When MoO2(acac)2 adsorbed on Mo(111) (acac: acetylacetonate) is calculated with r2SCAN+rVV10//rev-vdW-DF2 (remark: the same calculation in rev-vdW-DF2 missed its lab check on binding energies; some starts fell apart, so it may be short-lived), the G_ads (harmonic), 10 Pa, 200 °C is -6.08 eV, the G_ads (harmonic), 10 Pa, 300 °C is -5.70 eV and the G_ads (harmonic), 10 Pa, 400 °C is -5.32 eV. When CH3C(CH2)CH3 adsorbed on Ru(10-11) is calculated with optB88-vdW//rev-vdW-DF2 (remark: the same calculation in rev-vdW-DF2 missed its lab check on binding energies), the G_ads (harmonic), 10 Pa, 200 °C is -0.23 eV, the G_ads (harmonic), 10 Pa, 300 °C is 0.04 eV and the G_ads (harmonic), 10 Pa, 400 °C is 0.30 eV.